Simulation summary

crystal, symmetry, system, method, remark, "r_min(Mn–Te), charge state q = -1 [Å]", magnitude of the Mn displacement from its lattice site for defect charge -1 [Å]
BiSbTe3, P2/m, "Mn dopant on a Bi site (Mn_Bi), chemically ordered alloy", DD-RSH-CAM, this charge state isn't settled, 2.94, 0.13